First-principles data

wurtzite GaN (space group P63mc), Fe on Ga's site next to Ge on Ga's site, charge 0, spin 2, about C1 symmetry, nucleus: Ga with 4 N at 1.92 to 1.96 Å, 3.15 Å from the atom with the most spin, the lower in isotropic coupling's size of 2 such by PBEsol on HSE06 geometries => quadrupole coupling eQVzz/h of ⁶⁹Ga -7.82 MHz, net spin on the atom (in its Voronoi cell) 0.013 electrons
β-Ga2O3 (space group C2/m), Ca on Ga's site next to Ge on Ga's site, charge +1, spin 1/2, on the Ga site with 4 O at a mean 1.84 Å and the Ga site with 6 O at a mean 2.00 Å, about C1 symmetry, nucleus: Ga with 6 O at 1.94 to 2.09 Å, 4.4 Å from the atom with the most spin by DD-PBE0 on HSE06 geometries => quadrupole coupling eQVzz/h of ⁶⁹Ga 12.3 MHz, net spin on the atom (in its Voronoi cell) 0.000 electrons